formula; space group; case; method; remark; IP [eV]
monoclinic Mo2SSe2Te; C2/m; isolated sheet, 2 layers; rVV10; -; 5.72
rhombohedral cadmium dibromide; R-3m; isolated sheet, 4 layers; optB86b-vdW; -; 7.35
monoclinic InSbS; C2/m; isolated sheet, 4 layers; r2SCAN+D4; -; 5.26
SrAg2S2; P-3m1; (0001) surface, 13.8 Å film; DFT (LDA); -; 4.95
rhombohedral AISe(11-20) surface; R3m; 4.3 Å film; hybrid DFT (HSE06); doubtful: this k-mesh is coarse for a metal; 6.45
CaTl2Br4; C2/m; (001) surface, 15.8 Å film; sX-LDA; -; 6.76
monoclinic CdHg4S5(010) surface; Cm; 8.3 Å film; HSEsol; -; 6.20
rhombohedral CaTiSb2(11-20) surface; R3m; 4.0 Å film; MGGAC; -; 4.84
rhombohedral YAgOSe(11-20) surface; R-3m; 9.9 Å film; r2SCAN+rVV10; -; 5.18
tetragonal calcium wolframate(101) surface; I41/a; 4.7 Å film; DFT (PBEsol); -; 7.33
rhombohedral Te2As2Se; R-3m; isolated sheet, 2 layers; PBEsol+D3(BJ); -; 4.81
BSe; P-3m1; sheet, 2 layers; EV93; doubtful: the cell may not be fully relaxed; 4.84
orthorhombic Cu2SiS3(010) surface; Fdd2; 11.0 Å film; DFT (PBEsol); -; 5.28
ScBiTe3; -; V_Sc^{0} in a sheet, 35-atom cell; DFT (r2SCAN); doubtful; 6.01
monoclinic Cs2Pb2STe2(010) surface; C2/m; 10.5 Å film; hybrid DFT (HSE06); -; 3.90
wolframite-type magnesium molybdate(001) surface; -; 7.3 Å film; DFT (LDA); -; 7.56